Crystal; System; Theory; Remark; Average electron effective mass [m_e]
α-chromium(III) oxide; +1% biaxial strain in the (11-20) plane; DFT-PBEsol; doubtful: the result may have an error that comes from the set-up or the analysis; 1.94